Computed values

At the r²SCAN level, tetragonal Ni2CaGe2 [I4/mmm, tetragonal] shows a ρa(300 K) of 19 μΩ·cm and a c-axis resistivity at 300 K of 16 μΩ·cm.
At the r²SCAN level, orthorhombic Pt3Ta [Pmmn, orthorhombic] shows a ρa(300 K) of 25 μΩ·cm, a ρ (I ∥ b) at 300 K of 28 μΩ·cm and a c-axis resistivity at 300 K of 67 μΩ·cm.
At the r²SCAN level, tetragonal SnAuNb2 [I4/mmm, tetragonal] shows a ρa(300 K) of 10 μΩ·cm and a c-axis resistivity at 300 K of 25 μΩ·cm.
At the r²SCAN level, TaW [Cmmm] shows a ρa(300 K) of 7.7 μΩ·cm, a ρ (I ∥ b) at 300 K of 7.5 μΩ·cm and a c-axis resistivity at 300 K of 7.5 μΩ·cm.
At the r²SCAN level, orthorhombic Rh2GeAs [Pmc21, orthorhombic] shows a ρa(300 K) of 13 μΩ·cm, a ρ (I ∥ b) at 300 K of 32 μΩ·cm and a c-axis resistivity at 300 K of 46 μΩ·cm.
At the r²SCAN level, WCoP2 [P63/mmc] shows a ρa(300 K) of 32 μΩ·cm and a c-axis resistivity at 300 K of 20 μΩ·cm.
At the r²SCAN level, CaMg2Au4 [I4/mmm] shows a ρa(300 K) of 9.9 μΩ·cm and a c-axis resistivity at 300 K of 14 μΩ·cm.
At the GGA-PBEsol level, orthorhombic IrCo3 [Imm2, orthorhombic] shows a ρa(300 K) of 13 μΩ·cm, a ρ (I ∥ b) at 300 K of 22 μΩ·cm and a c-axis resistivity at 300 K of 20 μΩ·cm.
According to r²SCAN, orthorhombic NiNbAs [Pnma, orthorhombic] has a ρa(300 K) of 30 μΩ·cm, a ρ (I ∥ b) at 300 K of 38 μΩ·cm and a c-axis resistivity at 300 K of 29 μΩ·cm.
At the r²SCAN level, tetragonal PdRu4Sc5 [P4/mmm, tetragonal] shows a ρa(300 K) of 7.6 μΩ·cm and a c-axis resistivity at 300 K of 8.0 μΩ·cm.
At the r²SCAN level, tetragonal InPd2Dy2 [P4/mbm, tetragonal] shows a ρa(300 K) of 38 μΩ·cm and a c-axis resistivity at 300 K of 29 μΩ·cm.
According to r²SCAN, tetragonal InTa2Ti2 [I4/mmm, tetragonal] has a ρa(300 K) of 22 μΩ·cm and a c-axis resistivity at 300 K of 170 μΩ·cm.